Computed values

r²SCAN predicts that orthorhombic Zr$_2$BeN [Cmcm] has a shear modulus G of 99.3 GPa and a Young's modulus of 248 GPa.

r²SCAN predicts that tetragonal HfNi$_4$Si$_2$ [P4$_2$/mnm] (no spin) has a shear modulus G of 89 GPa and a Young's modulus of 234 GPa.

r²SCAN predicts that cubic YRe$_2$ [Fd$\bar{3}$m] has a shear modulus G of 52.7 GPa and a Young's modulus of 146 GPa.

r²SCAN gives RbUBe4P4 [P4/mmm] a shear modulus G of 44.6 GPa and a Young's modulus of 109 GPa.

r2SCAN+rVV10 gives FeSi-type OsSi [P213] a shear modulus G of 90 GPa and a Young's modulus of 240 GPa.

GGA-PBE gives hexagonal NdMg$_3$ [P6$_3$/mmc] a shear modulus G of 11 GPa and a Young's modulus of 31 GPa.

GGA-PBE gives rhombohedral ZrV$_4$N$_5$ [R$\bar{3}$m] (no spin) a shear modulus G of 148 GPa and a Young's modulus of 378 GPa.

r2SCAN+rVV10 predicts that monoclinic LaCBr [C2/m] has a shear modulus G of 15 GPa and a Young's modulus of 38 GPa.

r²SCAN predicts that orthorhombic WRh [Pmma] has a shear modulus G of 151 GPa and a Young's modulus of 390 GPa.

r²SCAN gives triclinic YB$_3$O$_6$ (yttrium metaborate) [P1] a shear modulus G of 96 GPa and a Young's modulus of 235 GPa.

r²SCAN predicts that Zr2AsPSe2 [P-4m2] has a shear modulus G of 46 GPa and a Young's modulus of 120 GPa.

GGA-PBE predicts that tetragonal Na$_2$SO$_4$ (disodium sulfate) [I$\bar{4}$2d] has a shear modulus G of 8.2 GPa and a Young's modulus of 23 GPa. Experiment gives Na2SO4 (thenardite, Fddd) a shear modulus of 22.3 GPa (single crystal, 298 K, isotropic average).

r2SCAN+rVV10 gives orthorhombic BaHgSe$_2$ [Pmc2$_1$] a shear modulus G of 17 GPa and a Young's modulus of 45 GPa.

GGA-PBE predicts that orthorhombic CaReB$_4$ [Cmmm] has a shear modulus G of 178 GPa and a Young's modulus of 413 GPa.

r2SCAN+rVV10 gives CaSi5P5F2 [P-3m1] a shear modulus G of 31 GPa and a Young's modulus of 75 GPa.

r²SCAN gives Na3NbO4 [Pmn21] a shear modulus G of 16 GPa and a Young's modulus of 44 GPa.